Computed values

| compound | system | functional | remark | fragmentation energy at 0 K [eV] |
|---|---|---|---|---|
| reaction InH$_2$(NH$_3$)⁺(g) → InH$_2$(g) + NH$_3$⁺(g) | - | ωB97M-V//ωB97X-D3(BJ) | not checked against measurements | 5.11 |
| the gas-phase dissociation TiFCl2⁺ → TiFCl + Cl⁺ | - | ωB97M-V//ωB97X-D3(BJ) | not checked against measurements | 8.30 |
| the gas-phase dissociation MgClI⁺ → MgCl + I⁺ | - | ωB97M-V//ωB97X-D3(BJ) | not checked against measurements | 4.08 |
| the gas-phase dissociation RhH(PF3)⁻ → RhH + PF3⁻ | - | ωB97M-V//ωB97X-D3(BJ) | not checked against measurements; unsure, as CCSD(T) disagrees | 3.76 |
| the gas-phase dissociation W(CO)5(OH2)⁺ → W(CO)5 + H2O⁺ | - | ωB97M-V//ωB97X-D3(BJ) | not checked against measurements; far from the other functionals | 6.19 |
| reaction Al(CF$_3$)Cl$_2$⁺(g) → Al(CF$_3$)Cl(g) + Cl⁺(g) | - | ωB97M-V//ωB97X-D3(BJ) | not checked against measurements | 7.48 |
| dissociation of Fe(OH)⁺ into Fe and OH⁺ in the gas phase | - | ωB97M-V//ωB97X-D3(BJ) | not checked against measurements | 8.77 |
| gas-phase dissociation GeCl3(OPh)⁺ → GeCl2(OPh)⁺ + Cl | - | ωB97M-V//ωB97X-D3(BJ) | not checked against measurements | 3.52 |
| gas-phase dissociation GaMe2(AsH3)⁺ → GaMe(AsH3) + CH3⁺ | - | ωB97M-V//ωB97X-D3(BJ) | not checked against measurements | 5.95 |
| breakup of the free negative ion CrF$_2$⁻ into CrF and F⁻ fragments | - | ωB97M-V//ωB97X-D3(BJ) | not checked against measurements | 3.33 |
| reaction SiHF$_2$Br⁺(g) → SiF$_2$Br(g) + H⁺(g) | - | ωB97M-V//ωB97X-D3(BJ) | not checked against measurements | 6.44 |
| gas-phase dissociation GeCl3(OiPr)⁻ → GeCl3⁻ + OiPr | - | ωB97M-V//ωB97X-D3(BJ) | not checked against measurements | 1.45 |
| reaction HfOI⁺(g) → HfO(g) + I⁺(g) | - | ωB97M-V//ωB97X-D3(BJ) | not checked against measurements; includes a large, rough spin-orbit shift | 5.47 |
| the gas-phase dissociation CuCp(OH2)⁺ (rearranged) → CuCp⁺ + H2O | - | ωB97M-V//ωB97X-D3(BJ) | not checked against measurements | 1.52 |
| gas-phase dissociation Ir(hfac)⁺ → Ir⁺ + hfac | hfac: hexafluoroacetylacetonato | ωB97M-V//ωB97X-D3(BJ) | not checked against measurements; includes a large, rough spin-orbit shift; a ground state's spin is unsure | 4.41 |
| breakup of the free negative ion ZnFCl⁻ into ZnCl and F⁻ fragments | - | ωB97M-V//ωB97X-D3(BJ) | not checked against measurements | 2.83 |
| gas-phase dissociation MoO(NMe2)2⁻ → MoO(NMe2)⁻ + NMe2 | - | ωB97M-V//ωB97X-D3(BJ) | not checked against measurements | 3.17 |
| gas-phase dissociation NCl2Br⁻ (much stretched) → NClBr + Cl⁻ | - | ωB97M-V//ωB97X-D3(BJ) | not checked against measurements | 0.47 |
| the gas-phase dissociation MoFCl2⁻ → MoFCl + Cl⁻ | - | ωB97M-V//ωB97X-D3(BJ) | not checked against measurements | 2.61 |
| anion fragmentation (WO(NH$_2$)$_2$⁻ → WO(NH$_2$) + NH$_2$⁻, gas phase) | - | ωB97M-V//ωB97X-D3(BJ) | not checked against measurements | 4.51 |
| Br atom loss from the rearranged gas-phase GeBrI$_3$⁺ ion to give GeI$_3$⁺ | - | ωB97M-V//ωB97X-D3(BJ) | not checked against measurements | 1.23 |
| removal of a neutral OH fragment from Sb(OH)$_3$⁺ in vacuum to leave Sb(OH)$_2$⁺ | - | ωB97M-V//ωB97X-D3(BJ) | not checked against measurements | 1.43 |
| the gas-phase dissociation BH2(OH)⁺ → BH2 + OH⁺ | - | ωB97M-V//ωB97X-D3(BJ) | not checked against measurements | 8.55 |
| the gas-phase dissociation Sn(iPr)(NMe2)3⁺ → Sn(NMe2)3⁺ + iPr | - | ωB97M-V//ωB97X-D3(BJ) | not checked against measurements | 1.74 |